DFT results

We ran DD-r2SCAN on interstitial Zr in monoclinic ZrO2 in P21/c (net spin 0 μB at charge +4 and 1 μB at charge +3) (remark: an unsure charge correction; such barriers missed their lab check, and real ones can be far lower) and found that its electron capture barrier from Marcus theory (initial charge state +4) is 0.98 eV.

When the Cr$_{\mathrm{In}}$ defect in indium phosphide (total magnetic moment 3 μB for q = 0 and 4 μB for q = -1) is calculated with DD-r2SCAN (remark: such barriers missed their lab check, and real ones can be far lower), the electron capture barrier from Marcus theory (initial charge state 0) is 0.17 eV and the Marcus barrier for hole capture in charge state -1 is 0.78 eV.

We ran HISS on the Ti$_{\mathrm{Hf}}$–N$_{\mathrm{i}}$ complex in baddeleyite-type hafnia (μ$_{tot}$(q = -2) = 1 μB, μ$_{tot}$(q = -3) = 0 μB, q = -2 in a metastable atomic configuration) (remark: one charge is never the lowest (negative U); the same atoms are lower as another defect; the host also self-traps holes; such barriers missed their lab check, and real ones can be far lower) and found that its Marcus barrier for hole capture in charge state -3 is 0.35 eV.

We ran DD-r2SCAN on Hg on Mg's site in MgO in Fm-3m (net spin 0 μB at charge 0 and 1 μB at charge -1) (remark: such barriers missed their lab check, and real ones can be far lower) and found that its electron capture barrier from Marcus theory (initial charge state 0) is 0.03 eV.

When the Vac$_{\mathrm{O}}$–Vac$_{\mathrm{Zr}}$ complex in ordered Hf$_{0.5}$Zr$_{0.5}$O$_2$ in Pc, No. 7 (O position, neighbour shell 2 Hf + 2 Zr averaging 2.19 Å, spin moment 0 μB at q = +2, 1 μB at q = +1, metastable at q = +1) is calculated with HISS (remark: a lower electronic state was found; one vibration describes it poorly; the host also self-traps holes; from an extrapolated curve; such barriers missed their lab check, and real ones can be far lower), the Marcus barrier for hole capture in charge state +1 is 0.29 eV.

When the Os$_{\mathrm{Ga}}$ defect in gallium arsenide (total magnetic moment 0 μB for q = +1 and 1 μB for q = 0) is calculated with DFT (r2SCAN) (remark: such barriers missed their lab check, and real ones can be far lower), the electron capture barrier from Marcus theory (initial charge state +1) is 0.09 eV, the classical hole capture barrier at charge 0 from the configuration coordinate diagram is 0.47 eV and the Marcus barrier for hole capture in charge state 0 is 0.41 eV.

We ran hybrid DFT (HSE06) on the Fe$_{\mathrm{Ga}}$–Vac$_{\mathrm{Ga}}$ complex in gallium nitride (total magnetic moment 3 μB for q = +1 and 2 μB for q = 0) (remark: the spin is unsure; may be a broken-symmetry spin state; the carrier's state changes on the way, so the curve is extrapolated; the carrier changes its orbital on the way; such barriers missed their lab check, and real ones can be far lower) and found that its electron capture barrier from Marcus theory (initial charge state +1) is 2.50 eV.

We ran hybrid DFT (HSE06) on the Zn$_{\mathrm{Si}}$–F$_{\mathrm{i}}$ complex in silicon (total magnetic moment 1 μB for q = 0 and 0 μB for q = -1) (remark: such barriers missed their lab check, and real ones can be far lower) and found that its electron capture barrier from Marcus theory (initial charge state 0) is 0.38 eV and its Marcus barrier for hole capture in charge state -1 is 0.10 eV.

When the Ga$_{\mathrm{Al}}$–H$_{\mathrm{i}}$ complex in sapphire (aluminum oxide) (μ$_{tot}$(q = -2) = 1 μB, μ$_{tot}$(q = -3) = 0 μB, q = -3 in a metastable atomic configuration) is calculated with DFT (r2SCAN) (remark: the pair isn't bound at some charges; one charge would lose its carrier to a band; from an extrapolated curve; such barriers missed their lab check, and real ones can be far lower), the electron capture barrier from Marcus theory (initial charge state -2) is 0.41 eV.

We ran HISS on the Bi$_{\mathrm{Y}}$ defect in cubic yttria in Ia-3, No. 206 (Y site type: 6 × O at mean 2.28 Å, spin polarization 0 μB at q = +2 and 1 μB at q = +1) (remark: one charge is never the lowest (negative U); such barriers missed their lab check, and real ones can be far lower) and found that its electron capture barrier from Marcus theory (initial charge state +2) is 0.90 eV.

When C on O's site in bixbyite In2O3 in Ia-3 (net spin 1 μB at charge +5 and 0 μB at charge +4, in a metastable form at charge +4) is calculated with DFT (r2SCAN) (remark: it has rearranged away from the named sites; one charge is never the lowest (negative U); the same atoms are lower as another defect; an unsure charge correction; from an extrapolated curve; such barriers missed their lab check, and real ones can be far lower), the electron capture barrier from Marcus theory (initial charge state +5) is 0.11 eV.

We ran HISS on the B$_{\mathrm{C}}$–Mg$_{\mathrm{Si}}$ complex in 4H-silicon carbide in P6$_3$mc, No. 186 (on the quasi-cubic site of C and the quasi-cubic site of Si, net spin 1 μB at charge +2 and 2 μB at charge +1) (remark: it has rearranged away from the named sites; one charge is never the lowest (negative U); the same atoms are lower as another defect; such barriers missed their lab check, and real ones can be far lower) and found that its electron capture barrier from Marcus theory (initial charge state +2) is 0.99 eV and its Marcus barrier for hole capture in charge state +1 is 0.76 eV.